Task: estimate the PBEsol result for HfSn$_{3}$O$_{8}$ (Cmmm) ((100) plane strained biaxially by -2.25%).
Answer: d$_{max}$ from Hf to its first coordination shell 2.061 Å and strain component in the direction normal to (100) 1.014 %

Task: estimate the r²SCAN result for HfRhPb (Pnma) (under uniaxial strain of +0.75% in the [100] direction).
Answer: d$_{max}$ from Hf to its first coordination shell 3.560 Å and avg. transverse strain ε$_{T}$ -0.199 %

Q: What does HSE06 give for HfO$_{2}$ (Pbcn) (under uniaxial strain of -1.5% in the [001] direction)?
A: The d$_{max}$ from Hf to its first coordination shell is 2.156 Å and the avg. transverse strain ε$_{T}$ is 0.413 %.

Q: What does r2SCAN+D3(BJ) give for HfZr$_{2}$TiTe$_{8}$ (P2/m) (at 4 gigapascals)?
A: The d$_{max}$ from Hf to its first coordination shell is 2.827 Å and the relative volume variation is -9.783 %.

Task: estimate the r²SCAN result for HfTa$_{2}$TiO$_{8}$ (P2/m) (at 7.5 gigapascals).
Answer: d$_{max}$ from Hf to its first coordination shell 2.064 Å and relative volume variation -3.097 %

Q: What does HSE06 give for HfZrSi$_{4}$C$_{6}$ (Cm) ((001) plane strained biaxially by -1%)?
A: The d$_{max}$ from Hf to its first coordination shell is 2.184 Å and the strain component in the direction normal to (001) is 1.122 %.

Task: estimate the r2SCAN+D3(BJ) result for ordered Hf$_{0.5}$Zr$_{0.5}$Se$_{5}$ (Amm2) ((001) plane strained biaxially by -3.6%).
Answer: d$_{max}$ from Hf to its first coordination shell 2.717 Å and strain component in the direction normal to (001) 1.238 %

Task: estimate the HSE06 result for Cu$_{4}$Cd$_{2}$HfSnS$_{8}$ (Amm2) (under uniaxial strain of +0.8% in the [100] direction).
Answer: d$_{max}$ from Hf to its first coordination shell 2.397 Å and avg. transverse strain ε$_{T}$ -0.278 %

Task: estimate the r²SCAN result for ZrSi2-type HfGe$_{2}$ (under uniaxial strain of -1% in the [001] direction).
Answer: d$_{max}$ from Hf to its first coordination shell 3.136 Å and avg. transverse strain ε$_{T}$ 0.297 %